Simulation summary

BaCrP2O7 in P-1
functional: HSE06
ε_inf: 2.83
refractive index: 1.68
Δn: 0.045
below-gap reflectance: 0.065
αel: 13.1 Å³ per formula unit

NaLi3Si6 in Pnma, at 600 K
functional: r2SCAN
median mean free path Λ of thermal energy carriers: 12 nm
thermal-conductivity-weighted median phonon group velocity: 3.8 km s⁻¹
median τ of heat-carrying phonons: 3.2 ps

fairfieldite (Ca2Mn(PO4)2·2H2O)
functional: r2SCAN+U
single-axis rms displacement u_rms (Ca, 298 K): 0.086 angstrom
single-axis rms displacement u_rms (Mn, 298 K): 0.090 angstrom
single-axis rms displacement u_rms (H, 298 K): 0.149 angstrom
single-axis rms displacement u_rms (P, 298 K): 0.072 angstrom
single-axis rms displacement u_rms (O, 298 K): 0.094 angstrom

PtRu2O6 in P-3m1
functional: r2SCAN
single-axis rms displacement u_rms (Pt, 0 K): 0.024 angstrom
single-axis rms displacement u_rms (Ru, 0 K): 0.029 angstrom
single-axis rms displacement u_rms (O, 0 K): 0.050 angstrom